Computed values

We ran r2SCAN on MnCuAu (I4mm, tetragonal) and found that its number of 3d electrons per manganese atom in filled states is 5.6, its occupied Mn 3d band center relative to the Fermi level is -3.03 eV, its number of 3d electrons per copper atom in filled states is 9.8, its occupied Cu 3d band center relative to the Fermi level is -2.85 eV, its number of 5d electrons per gold atom in filled states is 9.7 and its occupied Au 5d band center relative to the Fermi level is -5.09 eV.